{"compound": "La2Zn7Ag", "space_group": "Amm2", "method": "PET-OMat-S (machine-learned potential)", "remark": "doubtful: the cell and its end members may not have kept one structure", "energy of mixing from LaZn4 and LaAg4 in the Cmcm structure [meV/atom]": 11.98}